MgPd6Al (P4/mmm); r2SCAN meta-GGA (remark: metallic, and in good metals electrons carry most of the heat); Pugh's ratio B/G 4.12; longitudinal sound velocity 4.70 km/s; transverse speed of sound 2.01 km/s; average speed of sound 2.28 km/s; θ_Debye 276 K; minimum lattice thermal conductivity κ_min 0.80 W/m·K